DFT results

When Cu segregated at the Σ7 (321)[-111] symmetric tilt grain boundary in fcc Rh (solute coverage of one atom per 0.81 nm²) is calculated with r2SCAN meta-GGA (remark: not checked against measurements; the host has moments that may be an artifact), the E_seg^FS (substitutional site in bulk Rh → most stable site on either fracture surface, negative = bound) is -0.73 eV. When Cl at the coincidence interface of Rh(111) with N-terminated TiN(111) (one solute atom per 1.00 nm², matched at 16:13 surface cells, rotated by 13.9°, TiN strained by -0.4% and -0.4%) is calculated with r2SCAN meta-GGA (remark: not checked against measurements; an idealized interface, with no sites tried inside the TiN; the host has moments that may be an artifact), the surface segregation energy, substitutional solute in bulk Rh to the TiN fracture surface, negative if bound is -4.73 eV.